trigonal TiAsCl (P3m1, #156) | PET-OMAD-S+D3(BJ) (machine-learned potential) | lowest zone-center optical phonon frequency (negative if imaginary): 164.7 1/cm
Ge3Si (P-6m2), +3% uniaxial strain along [0001] | Tersoff (force field) | lowest zone-center optical phonon frequency (negative if imaginary): 79.99 1/cm
trigonal Mo2SeTe3 (P3m1, #156), +2% strain along [11-20], no Poisson relaxation | PET-MAD-S 1.6+D3(BJ) (machine-learned potential) | lowest zone-center optical phonon frequency (negative if imaginary): 18.55 1/cm
tetragonal Ba2TiNbO6 (P4/mmm, #123), at 10 gigapascals | GGA-PBEsol | lowest zone-center optical phonon frequency (negative if imaginary): 109.5 1/cm
trigonal LiInTe2 (P3m1, #156), biaxially strained by +1.5% in the (0001) plane | PET-MAD-S 1.6 (machine-learned potential) | lowest zone-center optical phonon frequency (negative if imaginary): 35.83 1/cm
rhombohedral RuCo3GeSi3 (R3, #146) | PET-OMat-S (machine-learned potential) | lowest zone-center optical phonon frequency (negative if imaginary): 144.2 1/cm
NiAs-type NiS, biaxially strained by -2.4% in the (0001) plane | r²SCAN | lowest zone-center optical phonon frequency (negative if imaginary): 120.8 1/cm
hexagonal BaPbP (P-6m2, #187) | MACE-MPA-0 (machine-learned potential) | lowest zone-center optical phonon frequency (negative if imaginary): -28.38 1/cm
rhombohedral LiBiO3 (R-3c, #167) | GGA-PBEsol | lowest zone-center optical phonon frequency (negative if imaginary): -172.1 1/cm
CrB4 (Immm) | GGA-PBEsol | lowest zone-center optical phonon frequency (negative if imaginary): 400.9 1/cm
HfNb3O8 (Immm) | MACE-MPA-0 (machine-learned potential) | lowest zone-center optical phonon frequency (negative if imaginary): 69.35 1/cm
tetragonal CaTiO3 (P4mm, #99) | GGA-PBE | lowest zone-center optical phonon frequency (negative if imaginary): 139.5 1/cm | ε_∞ (isotropic average): 4.816 | zero-frequency electronic refractive index (directional average): 2.195 | birefringence (n_e − n_o): -0.162 [observed: CaTiO3 (Pnma): electronic permittivity = 6 (from n squared); CaTiO3 (perovskite, Pnma): refractive index = 2.34 (natural mineral), size of the birefringence = 0.017 (at 589 nm)]